compound & symmetry & method & remark & E_mix (ref. PbSnSSe and ZnSnSSe, both P2/m) [meV/atom] \\
\hline
ZnPbSn2S2Se2 & P2/m, monoclinic & DFT-PBEsol & doubtful: the cell and its end members may not have kept one structure & 57.21 \\